Calculations on Ir<sub>5</sub>Ni<sub>3</sub> (space group #65) with LDA yield a DOS near E<sub>F</sub> (about ±0.2 eV) of 1.648 states/eV per atom. With r2SCAN, we obtain for TaMo2S4 (space group C2/m) (on the lattice of VMo2S4) a DOS near E<sub>F</sub> (about ±0.2 eV) of 0.476 states/eV per atom. With LAK, we obtain for VPtAl (space group #194) a DOS near E<sub>F</sub> (about ±0.2 eV) of 0.764 states/eV per atom, a spin polarisation near the Fermi level of 50.49 % and a maximum local spin moment of 2.027 Bohr magnetons. With HSE06, we obtain for Ir3Co (space group I4/mmm) (-1% uniaxial strain along [001]) a DOS near E<sub>F</sub> (about ±0.2 eV) of 0.526 states/eV per atom, a spin polarisation near the Fermi level of -18.67 % and a maximum local spin moment of 2.263 Bohr magnetons.